Calculated properties

crystal, space group, theory, birefringence, refractive index n
In2V2O7, C2/m, "HSE06, on the structure from r2SCAN+U, of the electrons alone, at long wavelengths", 0.495, 2.325